DFT results

Ru (0001), bare, reaction Ru(EtCp)(NC4H4) → Ru(EtCp)* + NC4H4* (Ru(EtCp)(NC4H4) = (ethylcyclopentadienyl)(pyrrolyl)ruthenium) at a full inhibitor layer of bis(dimethylamino)dimethylsilane (bound by SiMe2(NMe2)2 → SiC6H17N2* + ½ H2; 1.9 per nm²), 1.57 nm² cell | r2SCAN+rVV10 (remark: not checked against measurements; the inhibitors move aside, over an unknown barrier) | reaction energy with the products still adsorbed, referenced to the separated reactants -0.85 eV
bare (111)-oriented rhodium surface, C atom (in C2CoNO3; bonded to O and Co, and to Rh of the surface; one of 2 alike) of reacted Co(CO)3(NO) (split into C2CoNO3 (on Rh) and CO (on Rh)), coverage 1.01 per nm² | RPBE ΔSCF on r2SCAN+rVV10 geometries (remark: not checked against measurements; other products may be lower) | XPS chemical shift of C 1s vs. C bonded to O and Co in the free Co(CO)$_{3}$(NO) molecule, corrected by adding the adsorbate-free surface's work function -3.08 eV